First-principles data

Q: What does r²SCAN give for ZrMoFe (Amm2)?
A: The enthalpy of formation is -0.10 eV per atom.

Task: estimate the r2SCAN+rVV10 result for Cs3 Np1 Sc3 Se8 (R3̄m).
Answer: enthalpy of formation -1.83 eV per atom

Q: What does r²SCAN give for Am1 Cu2 La1 O6 Sr1 (I4mm)?
A: The enthalpy of formation is -2.41 eV per atom.

Task: estimate the r²SCAN result for Zr₂AlN MAX phase.
Answer: enthalpy of formation -1.20 eV per atom

Task: estimate the r2SCAN+rVV10 result for Be1 Br4 Rb2 (P2₁/m).
Answer: enthalpy of formation -1.70 eV per atom

Q: What does r²SCAN give for Au1 Rh2 Zr1 (P4/mmm)?
A: The enthalpy of formation is -0.72 eV per atom.

Task: estimate the r²SCAN result for C2 O1 Zr8 (C2/m).
Answer: enthalpy of formation -0.90 eV per atom

Q: What does r2SCAN+rVV10 give for Am1 Bi2 Na3 (P3̄m1)?
A: The enthalpy of formation is -0.57 eV per atom.